When the P21/c monoclinic phase of Hf0.5Zr0.5O2 with Pr dopants at 18.8% of cation sites and charge-neutralizing O vacancies at 4.69% of sites (fully relaxed, single Hf13Zr13Pr6O61 SQS) is calculated with r2SCAN+rVV10 (remark: the monoclinic phase is strongly distorted), the mean Bader net atomic charge on praseodymium is 2.22 e, the mean Bader net atomic charge on hafnium is 2.71 e, the mean Bader net atomic charge on zirconium is 2.66 e and the mean Bader net atomic charge on oxygen is -1.36 e.